Simulation summary

| Crystal | Symmetry | Case | Method | Remark | Result |
|---|---|---|---|---|---|
| CsCl-type CoHf | - | - | r2SCAN | not the ground state | magnetic moment 0.5 μB/atom |
| Fe4Ni | Fmmm | +2% biaxial strain in the (001) plane | r2SCAN | - | density of states within about 0.2 eV of the Fermi level 0.727 states/eV per atom; spin polarisation near the Fermi level -65.46 %; largest spin moment on one atom 2.751 μB |
| S3SeW2 | Cm | - | PBE+D3(BJ) | - | formation energy -0.9 eV/atom |
| AlGa2N4Y | Pm | -0.8% isotropic strain within the (001) plane | PET-OMAD-S (machine-learned potential) | - | volume 12 Å³/atom |